First-principles data

PET-MAD-S 1.6 (machine-learned potential) predicts that Nb$_2$AuCuSi$_4$ (niobium gold copper silicide) (#115) has a formation energy of -0.36 eV per atom.